First-principles data

Task: estimate the RPBE-D3//r²SCAN+rVV10 result for O3 on the chlorinated (-111) surface of monoclinic HfO2, carrying 2.3 terminal and 6.9 bridging Cl per nm² (coverage 0.76 per nm², reacted: split into O2Cl (with Cl from the surface, unbound) and O (on Hf), 1 O-O bond opened) (remark: not checked against measurements; other products may be lower).
Answer: reactive adsorption energy from the gas (negative if exothermic) -0.10 eV

Task: estimate the r²SCAN+rVV10 result for GaMe3 adsorbed on bare Si0.5Ge0.5(100), with buckled dimers (p(2×2)) (coverage 0.82 per nm², reacted: split into GaC2H6 (on Ge) and CH3 (on Si), 1 Ga-C bond opened) (remark: this method missed its lab check; one random arrangement of the alloy).
Answer: reactive adsorption energy from the gas (negative if exothermic) -2.60 eV

Q: What does r²SCAN+rVV10 give for atomic H adsorbed on α-cristobalite SiO2(101) with 4.9 OCH3 per nm² (coverage 0.61 per nm², reacted: CH4 (with CH3 from the surface, unbound)) (remark: not checked against measurements; other products may be lower)?
A: The reactive adsorption energy from the gas (negative if exothermic) is -1.78 eV.

Q: What does r²SCAN+rVV10 give for NF3 adsorbed on Mo(110)-(2×1)-O with 0.5 ML O in threefold hollows (coverage 0.89 per nm², reacted: split into N (on Mo) and 3 × F (on Mo), 3 F-N bonds opened) (remark: not checked against measurements; other products may be lower)?
A: The reactive adsorption energy from the gas (negative if exothermic) is -10.71 eV.

Task: estimate the rev-vdW-DF2//r²SCAN+rVV10 result for H2O2 adsorbed on bare AlN(10-10) (coverage 1.08 per nm², reacted: split into O2 (on Al) and 2 × H (on N), 2 O-H bonds opened) (remark: not checked against measurements; other products may be lower).
Answer: reactive adsorption energy from the gas (negative if exothermic) -4.10 eV

Task: estimate the rev-vdW-DF2//r²SCAN+rVV10 result for acetylacetone (enol) adsorbed on fluorinated bixbyite In2O3(111), with 3.4 bridging F per nm² (coverage 0.56 per nm², reacted: split into C5H7O2 (on In) and H (on O), 1 O-H bond opened) (remark: not checked against measurements; other products may be lower).
Answer: reactive adsorption energy from the gas (negative if exothermic) -1.45 eV

Task: estimate the ωB97M-V//r²SCAN+rVV10 result for HCl/GaN(10-10), clean surface (coverage 1.01 per nm², reacted: split into Cl (on Ga) and H (on N), 1 Cl-H bond opened) (remark: not checked against measurements).
Answer: reactive adsorption energy from the gas (negative if exothermic) -3.20 eV

Task: estimate the RPBE-D3//r²SCAN+rVV10 result for RuO4 on Si(100)-(2×1) bearing an OH–H pair on every dimer in the same-side (non-alternating) arrangement along the row (coverage 0.85 per nm², reacted: split into RuO2 (on Si) and 2 × O (on Si), 2 Ru-O bonds opened) (remark: not checked against measurements; other products may be lower).
Answer: reactive adsorption energy from the gas (negative if exothermic) -5.78 eV

Q: What does rev-vdW-DF2 give for SiF4 adsorbed on bare CoSi2(111), ending in a Si-Co-Si trilayer (coverage 0.91 per nm², reacted: split into SiF3 (on Co) and F (on Si), 1 Si-F bond opened) (remark: not checked against measurements; other products may be lower)?
A: The reactive adsorption energy from the gas (negative if exothermic) is -0.65 eV.

Q: What does rev-vdW-DF2 give for HfCp2Cl2 adsorbed on bare RuO2(110) (coverage 0.85 per nm², reacted: split into HfC10H10Cl (on O and Ru) and Cl (on Ru), 2 Hf-C and 1 Hf-Cl bonds opened) (remark: the same calculation in r2SCAN+rVV10 missed its lab check; other products may be lower)?
A: The reactive adsorption energy from the gas (negative if exothermic) is -2.62 eV.

Q: What does ωB97M-V//r²SCAN+rVV10 give for Hf(NMe2)4 adsorbed on Ge(100)-(2×1), with one OH and one H on each dimer, and every OH on the same side of the row (coverage 0.78 per nm², reacted: HfC8H26N4O (with H2O from the surface, on Ge and O)) (remark: not checked against measurements; other products may be lower)?
A: The reactive adsorption energy from the gas (negative if exothermic) is -2.95 eV.

Q: What does r²SCAN+rVV10 give for MeCHO adsorbed on amorphous Al2O3 with 7.2 OH per nm² (coverage 0.90 per nm², reacted: 1 of its C on 1 O, its O on 2 Al, H2O came loose from the slab, and in the surface 2 Al-O and 1 O-H bonds opened and 1 O-H bond formed) (remark: not checked against measurements; one small patch, and a learned potential made the glass; the surface is metastable, as it has a lower form; other products may be lower)?
A: The reactive adsorption energy from the gas (negative if exothermic) is -1.14 eV.

Task: estimate the rev-vdW-DF2//r²SCAN+rVV10 result for clean beta-phase Si3N4(0001) substrate after HF adsorption (coverage 0.67 per nm², reacted: split into F (on Si) and H (on N), 1 F-H bond opened) (remark: not checked against measurements; the surface is metastable, as it has a lower form).
Answer: reactive adsorption energy from the gas (negative if exothermic) -3.90 eV

Task: estimate the rev-vdW-DF2 result for F2/RuAl(110), clean surface (coverage 1.00 per nm², reacted: split into 2 × F (on Al and Ru), 1 F-F bond opened) (remark: the same calculation in r2SCAN+rVV10 missed its lab check).
Answer: reactive adsorption energy from the gas (negative if exothermic) -7.16 eV

Task: estimate the RPBE result for clean C54-TiSi2(001) with adsorbed AsH3 (coverage 0.64 per nm², reacted: split into AsH2 (on Si and Ti) and H (on Si and Ti), 1 As-H bond opened) (remark: not checked against measurements; the thin slab distorts; the surface is metastable, as it has a lower form; other products may be lower).
Answer: reactive adsorption energy from the gas (negative if exothermic) -0.73 eV

Q: What does rev-vdW-DF2//r²SCAN+rVV10 give for BCl3 on the clean wurtzite ZnO(10-10) surface (coverage 0.75 per nm², reacted: split into BCl2 (on O and Zn) and Cl (on Zn), 1 B-Cl bond opened) (remark: not checked against measurements; other products may be lower)?
A: The reactive adsorption energy from the gas (negative if exothermic) is -2.65 eV.

Q: What does rev-vdW-DF2 give for EtCOOH adsorbed on Ir(111), with a quarter layer of O in fcc hollows (2×2) (coverage 0.98 per nm², reacted: split into C3H5O (on Ir and O) and OH (on Ir), 1 C-O bond opened) (remark: not checked against measurements; other products may be lower)?
A: The reactive adsorption energy from the gas (negative if exothermic) is -1.26 eV.

Task: estimate the r²SCAN+rVV10 result for clean beta-phase Ga2O3(010) substrate after AsH3 adsorption (coverage 0.73 per nm², reacted: split into AsH2 (on Ga) and H (on O), 1 As-H bond opened) (remark: not checked against measurements; the surface is metastable, as it has a lower form; other products may be lower).
Answer: reactive adsorption energy from the gas (negative if exothermic) -2.36 eV

Task: estimate the r²SCAN+rVV10 result for Pt(MeCp)Me3 adsorbed on bare TiN(111), ending in Ti (coverage 1.08 per nm², reacted: split into PtC7H10 (on Ti) and 2 × CH3 (on Ti), 4 Pt-C bonds opened) (remark: this method missed its lab check; the slab's magnetism is unchecked; the slab's magnetism is probably much exaggerated; other products may be lower).
Answer: reactive adsorption energy from the gas (negative if exothermic) -7.39 eV

Task: estimate the r²SCAN+rVV10 result for O3 on clean Rh(111) (coverage 1.01 per nm², reacted: split into O (on Rh) and O2 (on Rh), 1 O-O bond opened) (remark: this method missed its lab check; other products may be lower).
Answer: reactive adsorption energy from the gas (negative if exothermic) -5.74 eV

Q: What does r²SCAN+rVV10 give for SiH3(NEt2) adsorbed on Ru(0001), with a quarter layer of O in hcp hollows (2×2) (coverage 0.99 per nm², reacted: split into SiC4H11N (on O and Ru) and 2 × H (on Ru), 2 Si-H bonds opened) (remark: not checked against measurements; other products may be lower)?
A: The reactive adsorption energy from the gas (negative if exothermic) is -3.45 eV.

Task: estimate the ωB97M-V//r²SCAN+rVV10 result for SiCl4 adsorbed on the amorphous Ta2O5 surface carrying 4.7 OH per square nanometre (coverage 0.79 per nm², reacted: split into SiCl3 (on O) and Cl (unbound), 1 Si-Cl bond opened) (remark: not checked against measurements; one small patch, and a learned potential made the glass; the surface is metastable, as it has a lower form; other products may be lower).
Answer: reactive adsorption energy from the gas (negative if exothermic) -1.70 eV

Task: estimate the RPBE-D3//r²SCAN+rVV10 result for EtOH adsorbed on bare bixbyite Y2O3(111) (coverage 0.52 per nm², reacted: split into C2H5O (on Y) and H (on O), 1 O-H bond opened) (remark: other products may be lower).
Answer: reactive adsorption energy from the gas (negative if exothermic) -2.19 eV

Q: What does ωB97M-V//r²SCAN+rVV10 give for Cl2 adsorbed on the clean m-ZrO2(-111) surface (coverage 0.75 per nm², reacted: split into Cl (on O) and Cl (on Zr), 1 Cl-Cl bond opened) (remark: not checked against measurements; other products may be lower)?
A: The reactive adsorption energy from the gas (negative if exothermic) is -1.56 eV.

Q: What does r²SCAN+rVV10 give for AlMe3 adsorbed on bare monoclinic WO3(001) (coverage 0.92 per nm², reacted: split into AlC2H6 (on O) and CH3 (on O), 1 Al-C bond opened) (remark: not checked against measurements; electrons probably enter the slab's conduction band, so it's sensitive to the cell and method; counts from the monomer, though the vapour can be largely dimers; other products may be lower)?
A: The reactive adsorption energy from the gas (negative if exothermic) is -2.56 eV.

Task: estimate the rev-vdW-DF2 result for O3 at the θ-TaN(0001) surface, fully NH-terminated on the next N sites (coverage 1.12 per nm², reacted: split into O (on Ta) and O2H (with H from the surface, on Ta), 1 O-O bond opened) (remark: not checked against measurements; an idealized termination; other products may be lower).
Answer: reactive adsorption energy from the gas (negative if exothermic) -4.67 eV

Q: What does HSE06-D3//r²SCAN+rVV10 give for GeCl4 adsorbed on bare anatase TiO2(101) (coverage 0.86 per nm², reacted: split into GeCl3 (on O and Ti) and Cl (on Ti), 1 Ge-Cl bond opened) (remark: not checked against measurements; other products may be lower)?
A: The reactive adsorption energy from the gas (negative if exothermic) is -1.41 eV.

Task: estimate the rev-vdW-DF2 result for DEZn adsorbed on clean Cu(111) (coverage 0.67 per nm², reacted: split into ZnC2H5 (on Cu) and C2H5 (on Cu), 1 Zn-C bond opened) (remark: the same calculation in r2SCAN+rVV10 missed its lab check; other products may be lower).
Answer: reactive adsorption energy from the gas (negative if exothermic) -1.11 eV

Task: estimate the rev-vdW-DF2 result for CoCp(CO)2 adsorbed on bare W(110) (coverage 0.88 per nm², reacted: split into CoC6H5O (on W) and CO (on W), 1 Co-C bond opened) (remark: the same calculation in r2SCAN+rVV10 missed its lab check; other products may be lower).
Answer: reactive adsorption energy from the gas (negative if exothermic) -4.62 eV